Within r²SCAN+rVV10, the Al(100)/monolayer α-In₂Se₃ (tetrahedral In down) junction is found to have a rigid work of separation of 0.287 J m⁻², an interfacial spacing of 3.41 Å, a contact work function of 4.36 eV and a change in E_vac after adding the 2D layer of 1.31 eV.